amorphous Al₂O₃ with 7.2 OH per 100 Å² of surface, reaction O-H* + MoCl5 → O-MoCl4* + HCl at a full inhibitor layer of HCOOH (bound by HCOOH + OH* → CHO2* + H2O; 4.5 per nm²), 1.11 nm² cell, gas at 10 Pa by transition-state theory on optB88-vdW//r²SCAN+rVV10 (remark: not checked against measurements; an unconfirmed saddle; one patch of a glass that a learned potential made; other bonds change too; the slab has a lower form; with estimated vibrations) => activation energy for reaction out of the adsorbed state from the Arrhenius equation at 400 °C 2.24 eV, decadic logarithm of the rate coefficient in s⁻¹ for reaction out of the adsorbed state at 400 °C -3.6, log10(k_rev/s⁻¹) at 400 °C 6.8, log10 of the reaction probability at 400 °C -11.4
bare W(110), reaction C5H7O2* + NH3 → Hacac + NH2* at a full inhibitor layer of acetylacetone (enol) (bound by Hacac → C5H7O2* + ½ H2; 2.7 per nm²), 1.48 nm² cell, gas at 10 Pa by transition-state theory on optB88-vdW//r²SCAN+rVV10 (remark: r2SCAN+rVV10 missed its lab check on layers' densities and losses) => activation energy for reaction out of the adsorbed state from the Arrhenius equation at 250 °C 0.77 eV, decadic logarithm of the rate coefficient in s⁻¹ for reaction out of the adsorbed state at 250 °C 5.4, log10(k_rev/s⁻¹) at 250 °C 10.4, EA (Arrhenius) for volatile product desorption at 250 °C 1.44 eV, log10 k_des (k_des in s⁻¹) for the gaseous product at 250 °C 6.2, log10 of the reaction probability at 250 °C -13.4
bare Cu(111), reaction [C4H9S]* + HfCpCl3 → Cl* + [C4H9S]Hf(C5H5)Cl2 (HfCpCl3 = trichloro(cyclopentadienyl)hafnium) at a full inhibitor layer of butanethiol (bound by BuSH → C4H9S* + ½ H2; 6.1 per nm²), less one molecule per cell,, 1.48 nm² cell, gas at 10 Pa by transition-state theory on optB88-vdW//r²SCAN+rVV10 (remark: not checked against measurements; from a constrained structure, not a true saddle; the top may be a constrained point on the way into the layer; with estimated vibrations) => activation energy for reaction out of the adsorbed state from the Arrhenius equation at 250 °C 2.05 eV, decadic logarithm of the rate coefficient in s⁻¹ for reaction out of the adsorbed state at 250 °C -7.0, log10 of the reaction probability at 250 °C -18.5
amorphous TiO₂ with 4.1 OH per 100 Å² of surface, reaction [C4H10O3P]H* + HfCl4 → [C4H10O3P]HfCl3* + HCl at a full inhibitor layer of butylphosphonic acid (bound by BuPO3H2 + OH* → PC4H10O3* + H2O; 3.4 per nm²), 1.46 nm² cell, gas at 10 Pa by transition-state theory on HSE06-D3(BJ)//r²SCAN+rVV10 (remark: not checked against measurements; an unconfirmed saddle; one patch of a glass that a learned potential made; with estimated vibrations) => activation energy for reaction out of the adsorbed state from the Arrhenius equation at 250 °C 0.94 eV, decadic logarithm of the rate coefficient in s⁻¹ for reaction out of the adsorbed state at 250 °C 4.0, log10 of the reaction probability at 250 °C 0.0
amorphous Si₃N₄ with surface densities of 4.3 NH₂ and 4.3 NH per nm², reaction N-H* + SiH(NMe2)3 → N-SiH(NMe2)2* + HNMe2 (SiH(NMe2)3 = tris(dimethylamino)silane), 1.16 nm² cell, gas at 10 Pa by transition-state theory on ωB97M-V//r²SCAN+rVV10 (remark: r2SCAN+rVV10 missed its lab check on sticking probabilities; its edge-sharing tetrahedra may be unusually reactive; one patch of a glass that a learned potential made; the adsorbed and transition states count from slightly different forms of the surface; the slab has a lower form) => activation energy for reaction out of the adsorbed state from the Arrhenius equation at 250 °C 1.33 eV, decadic logarithm of the rate coefficient in s⁻¹ for reaction out of the adsorbed state at 250 °C -1.3
clean molybdenum (110) surface, reaction MoO2Cl2 → MoOCl2* + O* at a full inhibitor layer of pyrrole (bound by pyrrole → C4H4N* + ½ H2; 4.6 per nm²), 1.54 nm² cell, gas at 10 Pa by transition-state theory on optB88-vdW//r²SCAN+rVV10 (remark: not checked against measurements; from a constrained structure, not a true saddle; the adsorbed precursor is ionized, so this holds only at about one per cell; the inhibitors move aside, over an unknown barrier; the top may be a constrained point on the way into the layer; with estimated vibrations) => activation energy for reaction out of the adsorbed state from the Arrhenius equation at 400 °C 0.48 eV, decadic logarithm of the rate coefficient in s⁻¹ for reaction out of the adsorbed state at 400 °C 8.3, log10 of the site-normalized forward reaction rate in s⁻¹ at 400 °C, treating the reaction as irreversible 1.4
amorphous SiO₂ with 4.1 OH per 100 Å² of surface, reaction [C6H5O3P]H* + MoCl5 → [C6H5O3P]MoCl4* + HCl at a full inhibitor layer of phenylphosphonic acid (bound by PhPO3H2 + OH* → PC6H6O3* + H2O; 3.4 per nm²), less one molecule per cell,, 1.45 nm² cell, gas at 10 Pa by transition-state theory on HSE06-D3(BJ)//r²SCAN+rVV10 (remark: not checked against measurements; from a constrained structure, not a true saddle; one patch of a glass that a learned potential made; the products lie above the transition state; the slab has a lower form; with estimated vibrations) => activation energy for reaction out of the adsorbed state from the Arrhenius equation at 400 °C 1.69 eV, decadic logarithm of the rate coefficient in s⁻¹ for reaction out of the adsorbed state at 400 °C 0.5, log10 of the reaction probability at 400 °C -4.5
clean ruthenium (0001) surface, reaction Hf(NEtMe)4 → C12H31HfN4* + H* (by C-H scission; Hf(NEtMe)4 = tetrakis(ethylmethylamido)hafnium) at a full inhibitor layer of butanal (bound by butanal → C4H7O* + ½ H2; 3.8 per nm²), 1.57 nm² cell, gas at 10 Pa by transition-state theory on optB88-vdW//r²SCAN+rVV10 (remark: not checked against measurements; an unconfirmed saddle; the inhibitors move aside, over an unknown barrier; with estimated vibrations) => activation energy for reaction out of the adsorbed state from the Arrhenius equation at 250 °C 1.16 eV, decadic logarithm of the rate coefficient in s⁻¹ for reaction out of the adsorbed state at 250 °C -1.5, log10(k_rev/s⁻¹) at 250 °C 9.4, log10 of the reaction probability at 250 °C -12.9